Task: estimate the hybrid DFT (HSE06) result for TlCuSe (P4/nmm).
Answer: net spin moment 0.0 μB per atom